Simulation summary

[r2SCAN+rVV10] KPuSe4Si in #2: sizes of spin moments (with spin-orbit coupling, Pu) = 4.67 μB, net spin moment (with spin-orbit coupling) = 4.85 μB per formula unit
[r²SCAN] Au2CaEuIn4 in #38: sizes of spin moments (with spin-orbit coupling, Eu) = 6.79 μB
[r²SCAN] Ce2H2Pb in #139: sizes of spin moments (with spin-orbit coupling, Ce) = 0.93 μB
[r²SCAN] O6PdRhTe in #163: sizes of spin moments (with spin-orbit coupling, Pd) = 0.69 μB
[r²SCAN] Sn6Ti6Zr in #191: sizes of spin moments (with spin-orbit coupling, Ti) = 0.73 μB
[r2SCAN+U] Bi2MnO6Ti in #6: sizes of spin moments (with spin-orbit coupling, Mn) = 4.00 μB
[r²SCAN] C2O6RhYb in #2: sizes of spin moments (with spin-orbit coupling, Yb) = 0.40 μB, sizes of spin moments (with spin-orbit coupling, Rh) = 1.14 μB, net spin moment (with spin-orbit coupling) = 1.13 μB per formula unit
[r2SCAN+U] NbO6PuRb in #5: sizes of spin moments (with spin-orbit coupling, Pu) = 1.57 μB, net spin moment (with spin-orbit coupling) = 1.87 μB per formula unit
[r2SCAN+rVV10] Na2PuScTe4 in #10: sizes of spin moments (with spin-orbit coupling, Pu) = 4.77 μB
[r²SCAN] Cr3Ir2Rh3 in #71: sizes of spin moments (with spin-orbit coupling, Cr) = 2.75 μB, sizes of spin moments (with spin-orbit coupling, Ir) = 0.40 μB, net spin moment (with spin-orbit coupling) = 1.86 μB per formula unit
[r²SCAN] BaCsF6Hg in #74: sizes of spin moments (with spin-orbit coupling, Hg) = 0.32 μB
[r²SCAN] Co4HfZr3 in #47: sizes of spin moments (with spin-orbit coupling, Hf) = 0.20 μB, sizes of spin moments (with spin-orbit coupling, Zr) = 0.22 μB, sizes of spin moments (with spin-orbit coupling, Co) = 1.49 μB, net spin moment (with spin-orbit coupling) = 3.94 μB per formula unit
[r2SCAN+U] BaF8Na2W in #2: sizes of spin moments (with spin-orbit coupling, W) = 0.89 μB
[r²SCAN] BiCoPt5 in #123: sizes of spin moments (with spin-orbit coupling, Co) = 2.34 μB, sizes of spin moments (with spin-orbit coupling, Pt) = 0.15 μB
[r²SCAN] Li3PuS6U2 in #12: sizes of spin moments (with spin-orbit coupling, U) = 2.29 μB, sizes of spin moments (with spin-orbit coupling, Pu) = 4.71 μB, net spin moment (with spin-orbit coupling) = 10.63 μB per formula unit
[r²SCAN] AgCa2F8Hg in #2: sizes of spin moments (with spin-orbit coupling, Ag) = 0.58 μB
[r2SCAN+U] AcFeIrO6 in P312: sizes of spin moments (with spin-orbit coupling, Fe) = 3.93 μB, sizes of spin moments (with spin-orbit coupling, Ir) = 1.06 μB
[r²SCAN] Ac2PuN4 in I4/mmm: sizes of spin moments (with spin-orbit coupling, Pu) = 2.03 μB, sizes of spin moments (with spin-orbit coupling, N) = 0.13 μB, net spin moment (with spin-orbit coupling) = 1.89 μB per formula unit
[r2SCAN+U] Br6Cs2NaU in #225: sizes of spin moments (with spin-orbit coupling, U) = 2.67 μB, net spin moment (with spin-orbit coupling) = 2.90 μB per formula unit
[r²SCAN] S4SiTe4V4 in #216: sizes of spin moments (with spin-orbit coupling, V) = 1.38 μB
[r2SCAN+U] FeO24P6W3 in #1: sizes of spin moments (with spin-orbit coupling, Fe) = 4.10 μB, sizes of spin moments (with spin-orbit coupling, W) = 0.42 μB, net spin moment (with spin-orbit coupling) = 2.12 μB per formula unit
[r²SCAN] Al4CoPtRh2 in #166: sizes of spin moments (with spin-orbit coupling, Co) = 1.33 μB, sizes of spin moments (with spin-orbit coupling, Rh) = 0.21 μB, net spin moment (with spin-orbit coupling) = 1.58 μB per formula unit
[r²SCAN] CoIr4Rh4 in #139: sizes of spin moments (with spin-orbit coupling, Co) = 1.94 μB, sizes of spin moments (with spin-orbit coupling, Ir) = 0.15 μB
[r2SCAN+U] Ba2K3O6U in #12: sizes of spin moments (with spin-orbit coupling, U) = 0.84 μB, net spin moment (with spin-orbit coupling) = 0.94 μB per formula unit